Calculated properties

r²SCAN+rVV10 predicts that TeO3(01-12) on top of RbAlF4(001) has an interfacial work of separation of 0.207 J m⁻², a shortest interatomic distance across the interface of 3.13 angstrom and an interface dipole Δ of 1.88 eV.
r²SCAN+rVV10 predicts that Nb2Se(100) on top of LaInO3(001), coincidence cell 2 (remark: this method failed a lab check: work of separation) has an interfacial work of separation of 1.85 J m⁻².
r²SCAN+rVV10 with HSE06 band edges predicts that R3m InSe(0001) on I-42d CuGaSe2(101) has a VBO (film − the substrate) of -0.371 eV and a CBO (film − the substrate) of -0.610 eV.
r²SCAN+rVV10 gives AlAs(100) on top of tetragonal HfO2(001) an interfacial work of separation of 1.05 J m⁻², a shortest interatomic distance across the interface of 1.81 angstrom and an interface dipole Δ of 0.837 eV.
r²SCAN+rVV10 gives 1L HfSe2/VS2 an unrelaxed W_sep of 0.274 J m⁻², a monolayer–substrate separation of 3.32 angstrom, a WF of the contact of 5.68 eV and a vacuum-level shift ΔE_vac upon sheet adsorption of -0.150 eV.
r²SCAN+rVV10 predicts that BiCuS2(001) on top of tetragonal BaTiO3(100) has an interfacial work of separation of 0.569 J m⁻², a shortest interatomic distance across the interface of 1.93 angstrom and an interface dipole Δ of 2.17 eV.
r²SCAN+rVV10 with HSE06 band edges gives a MgF2(110)/hexagonal BN(0001) stack a VBO (film − the substrate) of -4.90 eV and a CBO (film − the substrate) of -0.788 eV.
r²SCAN+rVV10 with HSE06 band edges predicts that a ZrOS(110)/BaSrTi2O6(100) [perovskite (110)] stack has a VBO (film − the substrate) of 1.63 eV and a CBO (film − the substrate) of 1.81 eV.
r²SCAN with HSE06's opening gives a-SiO2/a-HfO2 (oxide layer: 75% Ta + 25% Mg) (remark: a learned potential made the glass) a calculated bandgap (slab calculation) of 4.74 eV.
r²SCAN+rVV10 predicts that Al(111) on top of Nb5Ge3(101) has an interfacial work of separation of 3.02 J m⁻², a shortest interatomic distance across the interface of 2.58 angstrom and a contact potential difference (CPD) of 0.480 eV.
r2SCAN meta-GGA gives Ba2Bi2O5 (space group P2_1/c, No. 14) a volume of 18.9 Å^3/atom.
r²SCAN+rVV10 predicts that VFeSb(110) on top of MoO3(100) has an interfacial work of separation of 1.80 J m⁻², a shortest interatomic distance across the interface of 1.83 angstrom and an interface dipole Δ of -2.37 eV.
r²SCAN+rVV10 with HSE06 band edges predicts that a MgAl2Se4(0001)/ScAlN2(110) [wurtzite (10-10)] stack, coincidence cell 2 has a VBO (film − the substrate) of -0.164 eV and a CBO (film − the substrate) of -2.42 eV.
r²SCAN+rVV10 with HSE06 band edges predicts that a ZnGa2Se4(100)/ZnP2(001) stack has a VBO (film − the substrate) of -0.800 eV and a CBO (film − the substrate) of -0.497 eV.
r²SCAN+rVV10 predicts that Zr(10-10) on top of MnTe(10-12) (remark: this method failed a lab check: work of separation) has an interfacial work of separation of 2.28 J m⁻².
r²SCAN+rVV10 gives Sc2O2S(0001) on top of Cu2O(111) an interfacial work of separation of 1.10 J m⁻², a shortest interatomic distance across the interface of 1.94 angstrom and an interface dipole Δ of -0.526 eV.